We ran DFT-LDA on monoclinic TaNbO5 (C2/m, #12) (C2/m ordered phase, 100% dissimilar pairs) (remark: doubtful: it includes the strain energy of another functional's geometry) and found that its configurational energy relative to the ordered C2/m structure containing 0% unlike pairs is 0.582 meV per atom.